Calculated properties

Crystal  Case  Method  Remark  Isotropic ⁶⁹Ga hyperfine coupling a [MHz]  Axial ⁶⁹Ga hyperfine coupling b (A∥ = a + 2b) [MHz]
GaN  molybdenum-for-gallium substitution, charge +2, spin 1/2, about Cs symmetry, nucleus: Ga with 4 N at 1.92 to 2.03 Å, 3.22 Å from the atom with the most spin, mean of 2 alike  DD-PBE0 on HSE06 geometries  the isotropic part lacks core polarization  76.9  4.81